DFT results

formula & space group & method & bulk modulus [GPa] \\
\hline
Cr2P4O13 & P21/c & r2SCAN+U & 70 \\
ScMgPd4In2 & R-3m & r2SCAN & 126 \\
C4H20N4O6P2Zn & P21/c & r2SCAN+rVV10 & 30 \\
MgW2Ir3 & P4/mmm & r2SCAN & 248 \\
CaPt3Ga4 & P4/mmm & r2SCAN & 117 \\
Li4ZrF8 & Pnma & r2SCAN & 69 \\
Ti4Sn2CP & P-3m1 & r2SCAN & 128 \\
Y2Cu3ZnAl4 & P-4m2 & r2SCAN & 97 \\